compound & space group & case & functional & result \\
\hline
AlVScAs & Pm, no. 6 & +1.12% shear strain between [100] and [010] & PET-OMat-S (machine-learned potential) & strain energy 0.339 meV per atom; τ$_{shear}$ 0.570 GPa \\
Ga$_5$CoHf & P4/mmm, no. 123 & +1% biaxial strain in the (001) plane, other dimensions held & MACE-MPA-0 (machine-learned potential) & strain energy 2.439 meV per atom; avg. in-plane stress (+ = tension) 2.373 GPa \\